First-principles data

Compound & Space group & Case & Method & Remark & Result \\
\hline
Co$_3$CuPt$_4$ & P4/mmm & - & r2SCAN & - & computed VBM–CBM gap 0.00 eV \\
Al$_2$CuIr$_4$Mn & P4/mmm & - & PET-OMat-S (machine-learned potential) & - & E$_f$ -0.50 eV per atom \\
B$_7$N$_2$P$_5$ & I-4m2 & - & SG4 & doubtful: the gap is so narrow that the bands may be inverted & CBM effective mass 0.28 m_0 \\
Ti3TaCo4Al4 & Pmm2 & +0.5% biaxial strain in the (001) plane & r2SCAN & - & longest center-to-vertex distance in the Ta coordination polyhedron 2.832 angstrom; strain along the (001) plane normal -0.559 % \\
Cu$_3$MoS$_4$ & P-43m & - & PBEsol & - & electronic DOS in a window of about ±0.2 eV centered on the Fermi energy 0.856 states/eV per atom; spin polarisation of the electronic states near the Fermi level 27.12 %; shear modulus (VRH average) 17.79 GPa; Young's modulus (Voigt–Reuss–Hill average) 46.36 GPa; C$_{11}$ 61.68 GPa; C$_{12}$ 28.07 GPa \\
C$_2$IKN$_2$ & C2/m & ε_[010] = -1%, uniaxial & DD-RSH-CAM & - & computed minimum direct band gap 8.045 eV \\
AgCl$_6$Cs$_2$La & Fm-3m & - & r2SCAN & - & computed minimum direct band gap 4.068 eV \\
Gd3TiO & P-4m2 & - & PBEsol & doubtful & a-axis lattice constant 4.758 angstrom; c-axis lattice parameter 4.728 angstrom; density 8.310 g cm⁻³; average distance from each atom to its closest neighbor 2.567 angstrom \\